DFT results

At the ωB97M-V/SMD//B3LYP-D4 level, the aqueous cleavage of the Zn-Se bond of Zn(OH)(H2O)2-SeH (a cluster model of ZnSe) by HCl (3 further explicit waters, etchant at 1 mol/L, its parts already together, a path on which the metal first binds the new group) (remark: this method missed its lab check; the metal has fewer neighbors than in many solids, so may react far more easily than its film; the metal may hold too few waters; ωB97M-V's barriers on metals are below measured ones) shows a Δ‡G at 25 °C (greatest increase from the reactants or any preceding local minimum) of 56.0 kJ/mol and a lg(k/s⁻¹) per bond from Eyring theory at 25 °C and c(preassociated etchant) = 1 mol/L of 3.0.